Crystal & Symmetry & System & Theory & Remark & ²⁹Si principal hyperfine coupling constant (smallest in magnitude) [MHz] & ²⁹Si principal hyperfine coupling constant (intermediate in magnitude) [MHz] & ²⁹Si A-tensor eigenvalue of greatest magnitude [MHz] \\
\hline
4H-SiC & P63mc & vanadium (V, which isn't a vacancy) on Si's site next to interstitial H, 4H polytype, charge -2, spin 1, on the quasi-cubic site of Si, about Cs symmetry, nucleus: Si with 4 C at 1.82 to 1.90 Å, 3.11 Å from the atom with the most spin, mean of 2 alike & hybrid DFT (HSE06) & the isotropic part lacks core polarization & -14.9 & -15.1 & -17.8 \\
sapphire (alumina) & - & complex of a gallium atom occupying an aluminum lattice site and a silicon atom occupying an aluminum lattice site, charge 0, spin 1/2, about C3 symmetry, nucleus: Si with 6 O at 1.81 to 1.82 Å, part of the defect, 2.9 Å from the atom with the most spin & hybrid DFT (HSE06) & this charge is never the stable one; the isotropic part lacks core polarization & 2.41 & 3.83 & 3.83 \\
silicon-I & - & complex of selenium on a lattice site and interstitial hydrogen, charge 0, spin 1/2, about C3v symmetry, nucleus: Si with 4 Si at 2.36 Å, 5.86 Å from the atom with the most spin, mean of 6 alike & hybrid DFT (HSE06) & the cell is far too small for this state; the isotropic part lacks core polarization & -15.4 & -15.8 & -17.2 \\
ZrSiO4 (zirconium silicate) & I41/amd & complex of an oxygen vacancy defect and interstitial hydrogen, charge -2, spin 1/2, about C1 symmetry, nucleus: Si with 3 O at 1.70 to 1.72 Å, 2.75 Å from the atom with the most spin & hybrid DFT (HSE06) & the isotropic part lacks core polarization & 51.0 & 62.2 & 67.1 \\
β-silicon nitride & - & complex of a magnesium atom occupying a silicon lattice site and a silicon-on-nitrogen antisite defect, charge -2, spin 1/2, on the N site with 3 Si at a mean 1.74 Å, about Cs symmetry, nucleus: Si with 2 Si at 2.21 Å and 1 Mg at 2.46 Å, part of the defect and with the most spin & hybrid DFT (HSE06) & the isotropic part lacks core polarization & 18.9 & 22.6 & -195 \\
zinc-blende SiGe & - & complex of a tin atom occupying a germanium lattice site and a silicon vacancy defect, an ordered alloy, charge -1, spin 1/2, about Cs symmetry, nucleus: Si with 4 Ge at 2.39 to 2.41 Å, 2.41 Å from the atom with the most spin, mean of 2 alike & hybrid DFT (HSE06) & sensitive to the k-mesh; the isotropic part lacks core polarization & -2.39 & -3.32 & -16.5 \\
α-quartz SiO2 & P3221 & Ge on Si's site next to interstitial Na, charge 0, spin 1/2, about C1 symmetry, nucleus: Si with 4 O at 1.60 to 1.63 Å, 3.06 Å from the atom with the most spin & hybrid DFT (HSE06) & this charge is never the stable one; the isotropic part lacks core polarization & 5.57 & 7.36 & 8.17 \\
monoclinic zirconia & P21/c & complex of a hafnium atom occupying a zirconium lattice site and a silicon atom occupying a zirconium lattice site, charge -1, spin 1/2, about C1 symmetry, nucleus: Si with 3 O at 1.66 to 1.69 Å, part of the defect and with the most spin & hybrid DFT (HSE06) & the isotropic part lacks core polarization & -1578 & -1579 & -1760 \\